## triclinic CuIn3Se5 (P1)
Slack's formula on r²SCAN's elastic constants results
Slack-model lattice thermal conductivity κ_L at 300 K: 1.9 W m-1 K-1

## trigonal La4P2Cl3 (P-3m1)
r²SCAN results
relative spread of the superconducting gap over the Fermi surface (r2SCAN, with any SOC correction): 52 %
clean-limit London penetration depth (r2SCAN, with any spin-orbit correction): 79 nm
r2SCAN superconducting coherence length in the clean limit, including any spin-orbit correction: 463 nm
product λ⟨ω²⟩ of EPC constant and mean square phonon frequency in r2SCAN, with any SOC correction: 130 meV²
Allen-Dynes logarithmic average frequency ω_ln (r2SCAN, any SOC correction included): 12.8 meV

## tetragonal ThAgSn2 (I4/mmm)
r²SCAN results
net spin moment: 0.00 μB per atom

## Li2Cu3 (P-1)
r²SCAN+rVV10 results
volume: 13.0 Å3/atom